DFT results

DFT-HSE06 run on wurtzite aluminum nitride in P6_3mc, C_N–B_Al complex, charge 0, spin 1/2, about C1 symmetry, nucleus: N with 4 Al at 1.89 to 1.91 Å, 3.03 Å from the atom with the most spin finished: p-projected spin magnetization within the atom's PAW sphere = 0.036 electrons
DFT-HSE06 run on monoclinic hafnia, Li_i–Ti_Hf complex, charge -1, spin 1, about C1 symmetry, nucleus: Li with 5 O at 1.88 to 2.14 Å, 1 Ti at 2.31 Å and 1 Hf at 2.67 Å, part of the defect, 2.31 Å from the atom with the most spin finished: p-projected spin magnetization within the atom's PAW sphere = 0.005 electrons
DFT-HSE06 run on hexagonal boron nitride, H_i–N_B complex, at the measured lattice, charge 0, spin 1/2, about Cs symmetry, nucleus: N with 2 N at 1.40 Å, part of the defect and with the most spin finished: p-projected spin magnetization within the atom's PAW sphere = 0.490 electrons